{"compound": "Si(001)-2x1 with a chemisorbed H layer", "system": "band of the Si-B stretch of BH2 bonded to two Si (mixed with the wag of BH2 bonded to two Si; motion of the slab's own bonds; the higher in wavenumber of 2 such; one mode per cell) at the reacting site after the step BH3(g) + H* → BH2* + H2(g) (at a surface Si atom), 2.4 nm² per periodic cell", "method": "rev-vdW-DF2", "remark": "the product may have lower forms", "band position (harmonic approximation) [cm-1]": 655}
{"compound": "alpha-cristobalite SiO2 (101) surface carrying 4.9 × 10¹⁴ single silanols/cm²", "system": "band of the bend of CH bonded to two C and Hf (the highest in wavenumber of 5 such; 2 modes per cell) at the reacting site after the step O-H* + Hf(MeCp)2Me(OMe) → O-Hf(MeCp)2(OMe)* + CH4, 1.6 nm² per periodic cell", "method": "rev-vdW-DF2", "remark": "such values missed their lab check in r2SCAN+rVV10; the product may have lower forms", "intensity-weighted ⟨ν̃_harm⟩ [cm-1]": 1220}